DFT results

Formula & Case & Theory & Remark & Electron affinity of the P+ face measured from the bulk E_C [eV] & Electron affinity of the P− face measured from the bulk E_C [eV] \\
\hline
polar o-phase (Pca21) Hf0.5Zr0.5O2 (111) film with 5 layers of metal ions and vacuum on both sides & spontaneous polarization along c, Hf/Zr/Hf/Zr plane sequence, top and bottom surfaces each with 4 H2O added per 45 Å² & r2SCAN+rVV10 & not checked against measurements; some molecules are loosely bound and turn easily; sensitive to the arrangement of H; the k-mesh can miss a band edge & 0.61 & 2.05 \\